{"formula": "LiPF6", "sg": "Fm-3m", "case": "(110) surface, 12.9 Å film", "xc": "GGA-PBEsol", "specific surface energy [J/m2]": 0.18}
{"formula": "KErTe2", "sg": "R-3m", "xc": "GGA-PBEsol", "calculated band gap [eV]": 0.00}
{"formula": "monoclinic VTa4HfC4", "sg": "P2/m, monoclinic", "case": "boron-for-carbon substitution (next to 2 Hf, 3 Ta and 1 V), 1 in 16", "xc": "GGA-PBEsol", "substitution energy [eV]": 0.63}
{"formula": "hexagonal Al3PAs2(10-10) surface", "sg": "P63mc, hexagonal", "case": "3.4 Å film", "xc": "r2SCAN+D3(BJ)", "specific surface energy [J/m2]": 0.76}
{"formula": "tetragonal RuU2C2", "sg": "I4/mmm, tetragonal", "case": "boron-for-carbon substitution, 1 in 10", "xc": "DFT-LDA", "DOS within ~0.4 eV of EF [states/eV per atom]": 1.527, "total magnetic moment per cell [μ_B]": 0.000, "highest spin moment of any atom [μ_B]": 0.000}
{"formula": "triclinic Zn10Ag2La", "sg": "P-1, triclinic", "xc": "GGA-PBEsol", "remark": "doubtful", "DOS within ~0.4 eV of EF [states/eV per atom]": 0.370}
{"formula": "monoclinic MoMgF6", "sg": "C2/m, monoclinic", "xc": "rVV10", "highest spin moment of any atom [μ_B]": 1.693}
{"formula": "alpha-Cu3V2O8", "sg": "P-1", "xc": "EV93", "highest spin moment of any atom [μ_B]": 0.622}
{"formula": "BeCdSe2", "sg": "P-4m2", "case": "neutral Se vacancy, 32-atom cell, from the pure elements", "xc": "PET-MAD-S 1.6 (machine-learned potential)", "energy of formation [eV]": 2.74}
{"formula": "tetragonal Ni2CoW", "sg": "I4/mmm, tetragonal", "xc": "r²SCAN", "average vF [10⁵ m/s]": 2.719, "shear modulus (VRH average) [GPa]": 120.7, "polycrystalline Young's modulus (Hill) [GPa]": 317.1, "C11 [GPa]": 382.7, "C12 [GPa]": 261.1, "C13 [GPa]": 213.2}
{"formula": "orthorhombic MoV2HfO10", "sg": "Pmn21, orthorhombic", "case": "gallium-for-hafnium substitution, 1 in 4", "xc": "r²SCAN", "total magnetic moment per cell [μ_B]": 1, "highest spin moment of any atom [μ_B]": 0.419}
{"formula": "hexagonal MgCsBr3(10-10) surface", "sg": "P63/mmc, hexagonal", "case": "13.1 Å film", "xc": "r²SCAN", "electron affinity [eV]": 1.02}
{"formula": "tetragonal AlIr3NbSi", "sg": "I4/mmm, tetragonal", "xc": "MACE-MPA-0 (machine-learned potential)", "shear modulus (VRH average) [GPa]": 116.1, "polycrystalline Young's modulus (Hill) [GPa]": 305.8, "highest Gamma-point phonon wavenumber of the calculated cell [1/cm]": 400.8, "mixing enthalpy with respect to P4/mmm NbIr3Al2 and P4/mmm NbIr3Si2 [meV/atom]": -8.168, "Hill-averaged Poisson ratio": 0.317, "longitudinal wave velocity of the polycrystalline aggregate [km s⁻¹]": 5.535}
{"formula": "tetragonal CoRhP", "sg": "P4/nmm, tetragonal", "xc": "r²SCAN", "DOS within ~0.2 eV of EF [states/eV per atom]": 0.738}
{"formula": "Cs2UBr6", "sg": "Fm-3m", "xc": "PBEsol+SOC", "remark": "doubtful: the moment doesn't fit the electron count, so bands are partly filled on this k-mesh", "highest spin moment of any atom [μ_B]": 1.623, "magnitude of the largest atomic orbital magnetic moment [μ_B]": 3.112}
{"formula": "tetragonal SnIn2Ag2(101) surface", "sg": "P4/mbm, tetragonal", "case": "7.6 Å film", "xc": "r2SCAN+SOC", "remark": "doubtful", "DOS within ~0.2 eV of EF [states/eV per atom]": 0.317}